Simulation summary

cubic HfN (Fm$\bar{3}$m), I$_\text{i}$ diffusion, at rest I takes a site of N and pushes that atom out, at the highest saddle for diffusion in three dimensions, I next to 4 N and 4 Hf, host N/Hf displaced off the lattice sites | r2SCAN | minimum I-N distance 2.31 Å | minimum I-Hf distance 2.40 Å | distance from I to the nearest ideal Hf lattice site (vacant) 1.25 Å | I displacement from the center of the nearest N vacancy 1.5 Å